DFT results

Crystal; Symmetry; Method; Magnetic moment [μB/atom]
MoIr3; P63/mmc; r²SCAN; 0.0
Co2ZrSi2; I4/mmm, No. 139; PBE; 0.0
PbIr3LaB; P6/mmm, No. 191; r²SCAN; 0.0
ScYSi3; Fmmm, No. 69; r²SCAN; 0.0